First-principles data

crystal  case  functional  result
an isolated pair of neutral Ga and Y atoms  lowest electronic state found, positive if the Y end is positive  scalar-relativistic r2SCAN  net electric dipole at a pair distance of 1.3 Å 6.58 D; net electric dipole at a pair distance of 1.4 Å 6.60 D; net electric dipole at a pair distance of 1.5 Å 6.62 D; net electric dipole at a pair distance of 1.6 Å 6.66 D; net electric dipole at a pair distance of 1.8 Å 6.80 D; net electric dipole at a pair distance of 2 Å 2.02 D
gaseous WF6(NH2Me)  -  PBE0-D3(BJ)  dipole moment μ 5.76 D; highest occupied molecular orbital (HOMO) energy -10.14 eV; calculated E_gap (HOMO-LUMO) 6.79 eV; zero-point correction 221.4 kJ mol⁻¹; S°_298 436 J/(mol K); harmonic IR peak position of the most intense band 674 cm⁻¹
gaseous GaMe(AsH3)  name: (arsine)(methyl)gallium  ωB97M-V without VV10//ωB97X-D3(BJ)  permanent dipole moment 1.36 D
zirconium–tellurium neutral-atom pair in isolation  for the lowest state found, signed by the polarity of the tellurium end  scalar-relativistic r2SCAN  net electric dipole at a pair distance of 0.8 Å -3.53 D; net electric dipole at a pair distance of 0.9 Å -3.67 D; net electric dipole at a pair distance of 1 Å -3.60 D; net electric dipole at a pair distance of 1.1 Å -3.14 D; net electric dipole at a pair distance of 1.2 Å 0.01 D; net electric dipole at a pair distance of 1.3 Å -0.26 D
gaseous Hf(nPr)(NMe2)3  -  PBE0-D3(BJ)  dipole moment μ 1.29 D; highest occupied molecular orbital (HOMO) energy -6.00 eV; calculated E_gap (HOMO-LUMO) 5.70 eV; zero-point correction 881.8 kJ mol⁻¹; S°_298 627 J/(mol K); harmonic IR peak position of the most intense band 2969 cm⁻¹
sodium–hafnium neutral-atom pair in isolation  for the lowest state found, signed by the polarity of the hafnium end  scalar-relativistic r2SCAN  net electric dipole at a pair distance of 0.6 Å -2.56 D; net electric dipole at a pair distance of 0.7 Å -0.12 D; net electric dipole at a pair distance of 0.8 Å -0.22 D; net electric dipole at a pair distance of 0.9 Å -0.39 D; net electric dipole at a pair distance of 1 Å -0.42 D; net electric dipole at a pair distance of 1.1 Å -0.47 D
argon–vanadium neutral-atom pair in isolation  for the lowest state found, signed by the polarity of the vanadium end  scalar-relativistic r2SCAN  net electric dipole at a pair distance of 1.8 Å -1.25 D; net electric dipole at a pair distance of 2 Å -1.72 D; net electric dipole at a pair distance of 2.2 Å -1.91 D; net electric dipole at a pair distance of 2.4 Å -1.87 D; net electric dipole at a pair distance of 2.6 Å -1.65 D; net electric dipole at a pair distance of 2.8 Å -1.36 D
gaseous PbOF2  name: difluorooxolead  ωB97M-V without VV10//ωB97X-D3(BJ)  permanent dipole moment 0.21 D